| Formula | Space group | System | Theory | Result |
|---|---|---|---|---|
| BaRhAl6 | P4/mmm | Tl substituting for Al (next to 5 Al), 1 in 24 | r²SCAN | a 4.377 angstrom; unit-cell edge length c 8.648 angstrom; mean dopant–neighbour distance over the 5 closest atoms 2.825 angstrom; change in average atomic volume 1.170 % |
| Ti₄C₃N | Pm3̄m | substitutional O impurity at the N site (O(N)), 1 of 4 replaced | r²SCAN | a 4.309 angstrom; mean dopant–neighbour distance over the 6 closest atoms 2.209 angstrom; change in average atomic volume 0.135 % |